Crystal  Theory  Remark  Upper-bound log10 k(p→∞) at 200 °C, with k in s⁻¹  Upper-bound log10 k(p→∞) at 300 °C, with k in s⁻¹  Upper-bound log10 k(p→∞) at 400 °C, with k in s⁻¹
gas-phase reaction WCl5(NHMe2) → WCl5 + HNMe2  a collision-limit estimate on PBE0-D3(BJ)  not checked against measurements; spin-orbit coupling is treated only roughly  5.0  7.3  8.9
gas-phase reaction ZnH(nPr) → ZnH + nPr  a collision-limit estimate on CCSD(T)//PBE0-D3(BJ)  not checked against measurements  -15.4  -9.5  -5.4
gas-phase reaction Al(NMe2)(OiPr)2 → Al(NMe2)(OiPr) + OiPr  a collision-limit estimate on PBE0-D3(BJ)  not checked against measurements  -30.3  -21.5  -15.2
the gas-phase reaction P(NCO)3 → P(NCO)2 + NCO  a collision-limit estimate on r2SCAN-D4//PBE0-D3(BJ)  not checked against measurements  -18.1  -11.6  -7.1